[r2SCAN meta-GGA] B3 Fe2 in P6₃/mmc, no. 194: bulk elastic modulus = 290 GPa
[r2SCAN meta-GGA] Ga2 O4 Pb1 in Ama2, no. 40: bulk elastic modulus = 67 GPa
[r2SCAN meta-GGA] Ni5 Pt5 Rh2 in C2/m, no. 12: bulk elastic modulus = 235 GPa
[r2SCAN meta-GGA] Gd4 O12 Zr3 in P-1, no. 2: bulk elastic modulus = 166 GPa